Computed values

When BeZn4SeTe4 (Imm2) is calculated with DD-r2SCANH+SOC, the computed bandgap energy is 2.46 eV.
When AlB2N3 (P-4m2) (+1.5% biaxial strain in the (001) plane) is calculated with OFR2, the energy difference ΔE with respect to the unstrained lattice is 5.828 meV atom⁻¹ and the ⟨σ_∥⟩ (tension positive) is 8.691 GPa.
We ran HSE on ZrNiCuSi₂ (I4̄m2) (+2.4% [100] uniaxial strain) and found that its N(E) within ~0.2 eV of E_F is 0.200 states/eV per atom, its energy difference ΔE with respect to the unstrained lattice is 4.920 meV atom⁻¹ and its uniaxial normal stress (compression negative) is 4.904 GPa.
When Mg₂Sc₂MoWO₈ (C2/m) (external pressure of 5 GPa) is calculated with PET-OMat-S (machine-learned potential) (remark: not the ground state; doubtful: it relaxed to a cell whose proportions differ from the given one's by over 8%), the frequency of the lowest Γ-point optical mode (negative values denote imaginary frequencies) is 101.8 cm⁻¹.